{"compound": "F12Fe3Li2Ni", "space_group": "P2", "method": "r²SCAN+U", "volume [Å³/atom]": 11}
{"compound": "YbCrTeO6", "space_group": "P21212", "method": "r²SCAN+U", "largest atomic moment [μB]": 2.48, "magnetisation [T]": 0.00, "lead of parallel spins over the best other order [meV per magnetic atom]": -6.4}